First-principles data

Q: What does r²SCAN+rVV10 shifted to the HSE06 gap give for RbZnSb (P-6m2, No. 187)?
A: The optical absorption coefficient for vertical transitions at a wavelength of 589 nm is 9.2 per μm.

Q: What does DFT-r2SCAN give for L12 HfPt3 (Pm-3m, No. 221)?
A: The principal component of the electric field gradient at the platinum site is -9.77 ×10²¹ V/m² and the asymmetry parameter η of the Pt EFG tensor is 0.00.